Computed values

Crystal & Space group & Case & Functional & Remark & Result \\
\hline
In$_{3}$Al$_{3}$N$_{2}$Sb$_{4}$ & #156 & - & r2SCAN+SOC & - & DOS within ~0.4 eV of E$_{F}$ 0.186 states/eV per atom \\
BaZnOS & P63mc & - & r2SCAN+D3(BJ)-ATM & - & lowest Γ-point phonon frequency excluding acoustic modes (imaginary reported as negative) 51.88 cm-1; average high-frequency dielectric constant 4.592; static refractive index n(0) averaged over directions 2.143; Δn (n$_{e}$ − n$_{o}$) -0.200 \\
HfZrTiSe$_{6}$ & #149 & external pressure of 1.5 GPa & vdW-DF-cx & - & DOS within ~0.2 eV of E$_{F}$ 0.211 states/eV per atom \\
Ba$_{2}$Sc$_{2}$Ag$_{2}$SeS$_{5}$ & #8 & - & MACE-MPA-0 (machine-learned potential) & without LO-TO splitting & highest phonon wavenumber at q = 0 (without LO–TO splitting) 262 cm-1 \\
Hf$_{4}$CF$_{3}$ & #221 & in the Hf$_{4}$CN$_{3}$ lattice & DFT-HSE06 & - & DOS within ~0.2 eV of E$_{F}$ 0.270 states/eV per atom \\
GeSn2S6 & R-3 & - & rVV10 & - & incompressibility 38 GPa \\
TiMoSi2 & Pmm2 & - & WC & - & DOS within ~0.2 eV of E$_{F}$ 0.464 states/eV per atom; average v$_{F}$ 5.228 10⁵ m/s \\
YPt$_{2}$Cu & #139 & - & DFT-PBEsol & - & V/N 16 Å³ per atom \\